DFT results

Si on C's site at the stacking fault (4,1) on (0001) in SiC (P63mc) (4H polytype, Zhdanov numbers counted towards the Si face, charge 0) was studied in r2SCAN (VASP), where its shortest silicon–silicon interatomic distance for the site closest to the fault equals 2.143 Å, its Si off-site displacement (site nearest the fault plane) equals 0.01 Å, its shortest Si–Si neighbour distance d_min at a site remote from the fault equals 2.145 Å, its off-site shift Δr(Si) at a site remote from the fault equals 0.02 Å and its relaxation volume far from the fault equals 15.8 Å^3.
Within r2SCAN+rVV10, one HF molecule in Si₄O₅N₂ (amorphous) (at rest in the lowest-energy site of one cell, centered 2.69 Å from the nearest atom of the pristine glass, shortest contact H–N 1.73 Å) (remark: a learned potential made the glass; for the intact gas, which may also react with the glass) is found to have a highest harmonic eigenfrequency of the guest with the glass immobilised of 3300 cm⁻¹, a 2nd highest harmonic vibrational wavenumber of the guest in the rigid glass of 800 cm⁻¹, a 3rd highest guest harmonic frequency in the frozen-host approximation of 750 cm⁻¹, a harmonic wavenumber ν̃ of the 4th highest guest mode in a rigid glass matrix of 180 cm⁻¹, a harmonic wavenumber ν̃ of the 5th highest guest mode in a rigid glass matrix of 140 cm⁻¹ and a harmonic wavenumber ν̃ of the 6th highest guest mode in a rigid glass matrix of 70 cm⁻¹.
Within HSE06-D3//r2SCAN+rVV10, EtOH adsorbed on a free monolayer of WS2 (undissociated, 0.72 molecules/nm²) (remark: not checked against measurements) is found to have an adsorbate binding energy E_b (more negative = stronger binding) of -0.37 eV.
Within r2SCAN+rVV10, a surface Si atom (bonded to 3 Ge, and to Si of the adsorbate; 0.1 Å above the adsorbate-free surface's top heavy atom) beside the adsorbed product of the step Si-H* + SiMe3(NMe2) → Si-SiMe3* + HNMe2 on Si0.5Ge0.5(100)-(2×1), with one H on each dimer atom (coverage 0.82 per nm²) (remark: one random arrangement of the alloy; the product may have lower forms) is found to have a shortest Si–Ge bond length of 2.40 Å, a length of the longest silicon–germanium bond of 2.45 Å and a Si–Si bond length to the adsorbate of 2.36 Å.